Formula & Symmetry & Case & Functional & Remark & Theoretical bandgap energy [eV] \\
\hline
chlorogermane & Cmc2$_1$ & -1% biaxial strain in the (001) plane & HSE06+D3 & - & 6.15 \\
La3V2O7 & I4/mmm & - & DFT-HSE06 & not the ground state & 0.00 \\
CdGa$_4$As$_4$Se & R3m & - & DFT (LDA) & doubtful: the gap is so narrow that the bands may be crossed or inverted & 0.14 \\
ScGeBiTe$_4$ & - & 2D sheet & HSEsol & - & 1.23 \\
ScHfNi$_4$Al$_2$ & P$\bar{6}$m2 & - & DFT-HSE06 & - & 0.00 \\
C$_{10}$H$_{12}$N$_2$S$_4$ & P$\bar{1}$ & - & HSE06+D3(BJ) & - & 3.85 \\
MgAu$_2$Ga & Fm$\bar{3}$m & - & GW (G0W0@PBEsol) & - & 0.00 \\
CrPd6Rh & P4/mmm & under biaxial strain of -2% in the (110) plane & PBEsol+DMFT & - & 0.00 \\